Calculated properties

According to r2SCAN meta-GGA, orthorhombic YGe$_2$ (Fddd, orthorhombic) has a volume of 21.7 Å³/atom. According to r2SCAN meta-GGA, a (001) film of Ti3Zn2O (about 8 Å thick (on the ordered crystal's own axes), with Cr for the outermost Ti) (remark: doubtful) has a work function of 4.09 eV. According to r2SCAN meta-GGA, a (100)-oriented surface of tetragonal Cs$_2$TcBr$_4$I$_2$ (I4/mmm, tetragonal) (3.9 Å film) has a calculated band gap of 0.00 eV. According to MACE-MPA-0+D3(BJ) (machine-learned potential), the neutral Se vacancy in orthorhombic ordered ZnS$_{0.5}$Se$_{0.25}$Te$_{0.25}$ (Pmm2, orthorhombic) (32-atom cell, from the pure elements) has a formation energy of 3.44 eV. At the r2SCAN meta-GGA level, substitutional Mg on the In site in rhombohedral Ag$_5$In (R32, rhombohedral) (1 in 4) shows a substitution energy of -0.26 eV. At the r2SCAN+D3(BJ)-ATM level, orthorhombic KAgCO$_3$ (Ibca, orthorhombic) shows a calculated widest gap near the Fermi level of 2.691 eV and a calculated gap between filled and empty levels of 2.691 eV. According to MACE-MPA-0 (machine-learned potential), monoclinic RhCo (C2/m, monoclinic) has a volume of 12.9 Å³/atom. According to HSE06 hybrid DFT, a (110)-oriented surface of tetragonal NiBiO$_4$ (I4$_1$md, tetragonal) (9.5 Å film) has an ionization potential of 7.83 eV. According to DFT-LDA, substitutional In on the Al site in a sheet of AlAsSiS (1 in 12) (remark: doubtful: it includes the strain energy of another functional's geometry) has a substitution energy of 0.81 eV. At the GGA-PBEsol level, a (010)-oriented surface of monoclinic Y$_2$CrMnO$_6$ (P2$_1$/c, monoclinic) (11.3 Å film) (remark: not the ground state) shows a surface energy of 1.22 J/m2. At the HSE06 hybrid DFT level, a (001)-oriented surface of monoclinic Sr$_2$CuP$_2$O$_8$ (C2/m, monoclinic) (6.3 Å film) (remark: not the ground state) shows a largest spin moment on one atom of 0.765 μB. At the SOGGA level, a (0001) film of Pd3Cu (about 9 Å thick, with Mn for the outermost Cu) shows a magnetic moment of 0.65 μB/atom.